Simulation summary

Task: estimate the HSE result for an interstitial P atom (P_{i}) in Si.
Answer: d_min(P–Si), q = 0 2.15 Å and d_min(P–Si), q = -1 2.12 Å

Q: What does HSE give for P at the N position (PN) in sinoite (Si2ON2)?
A: The d_min(P–Si), q = +1 is 2.13 Å, the magnitude of the P displacement from its lattice site for defect charge +1 is 0.64 Å, the d_min(P–Si), q = 0 is 2.12 Å, the magnitude of the P displacement from its lattice site for defect charge 0 is 0.94 Å, the d_min(P–Si), q = -2 is 2.10 Å and the magnitude of the P displacement from its lattice site for defect charge -2 is 2.28 Å.

Q: What does DD-RSH-CAM give for an interstitial P atom (P_{i}) in zinc blende Ge0.5Si0.5?
A: The d_min(P–Si), q = 0 is 2.19 Å and the d_min(P–Si), q = -1 is 2.12 Å.